Q: What does r2SCAN+rVV10//rev-vdW-DF2 give for the reaction Rh(EtCp)(cod)* → Rh(cyclo[CCH2CH2CHCHCH2CH2CH])(EtCp)* + H* on Rh(211) precovered with 7.9 NH per nm² (1.78 nm² cell, cod: 1,5-cyclooctadiene) (remark: the same calculation in rev-vdW-DF2 missed its lab check on clean surfaces' barriers; the slab's lower magnetic state isn't used)?
A: The reaction barrier measured from the adsorbed reactant is 0.59 eV.

Task: estimate the optB88-vdW//rev-vdW-DF2 result for the reaction Ni(CH3C(CH2)CH3)* → Ni* + CH3C(CH2)CH3* on Al-terminated NiAl(100) (remark: the same calculation in rev-vdW-DF2 missed its lab check; the barrier may be too low, as DFT didn't follow the whole path).
Answer: reaction barrier measured from the adsorbed reactant 0.75 eV